amorphous InGaZnO4 of low density (5.53 g/cm³), O atom (bonded to 4 In at 2.16 to 2.21 Å), defect-free, quenched sample 4
functional: r2SCAN with semicore states
remark: such values missed their lab check; a learned potential made the glass
C_Q (e²qQ/h) of ¹⁷O: 2.47 MHz

amorphous In-Ga-Zn oxide (In:Ga:Zn = 2:1:1), O atom (bonded to 1 In, 1 Ga and 1 Zn; 3.37 Å from the defect) at interstitial H (charge -1; as a hydroxyl; nearest metals In at 2.6 Å, In at 2.7 Å, Zn at 2.8 Å, Ga at 2.8 Å and Zn at 3.2 Å)
functional: HSE06 on r2SCAN geometries
remark: such values missed their lab check; a learned potential made the glass; it may ionize in a larger cell; metals trap two of the electrons, and in HSE06 such forms are almost never as stable as charge +1
C_Q (e²qQ/h) of ¹⁷O: 5.07 MHz

amorphous In-Ga-Zn-O (In:Ga:Zn = 10:1:1), O atom (bonded to 3 In and 1 Zn at 1.99 to 2.63 Å), defect-free, melt-quenched sample 4
functional: LAK on r2SCAN geometries
remark: such values missed their lab check; a learned potential made the glass
C_Q (e²qQ/h) of ¹⁷O: 3.27 MHz

amorphous In-Ga-Zn-O (In:Ga:Zn = 5:1:3), O atom (bonded to 3 In; 3.67 Å from the defect) at interstitial H (charge -1; as H on metal; nearest metals Zn at 1.7 Å, In at 1.9 Å, In at 2.9 Å, Zn at 3.1 Å and In at 3.5 Å)
functional: HSE06 on r2SCAN geometries
remark: such values missed their lab check; a learned potential made the glass; usually not the lowest form at this charge; includes a lasting rearrangement of the glass
C_Q (e²qQ/h) of ¹⁷O: 4.82 MHz

amorphous In-Ga oxide (In:Ga = 1:1), O atom (bonded to 3 Ga; 3.10 Å from the defect) at an O vacancy (charge 0; the missing O was bonded to 3 Ga; nearest metals Ga at 1.5 Å, Ga at 1.7 Å, Ga at 2.5 Å, In at 3.0 Å and Ga at 3.3 Å)
functional: LAK on r2SCAN geometries
remark: such values missed their lab check; a learned potential made the glass
C_Q (e²qQ/h) of ¹⁷O: 6.24 MHz